Simulation summary

Task: estimate the hybrid DFT (HSE06) result for vanadium (V, which isn't a vacancy) on Si's site next to interstitial H in 4H-SiC (P63mc) (4H polytype, charge 0, spin 1, on the quasi-cubic site of Si, about Cs symmetry, nucleus: Si with 4 C at 1.85 to 1.93 Å, 2.76 Å from the atom with the most spin) (remark: the isotropic part lacks core polarization).
Answer: isotropic part of the ²⁹Si hyperfine tensor -19.7 MHz and anisotropic ²⁹Si hyperfine constant b (A∥ = a + 2b) -0.84 MHz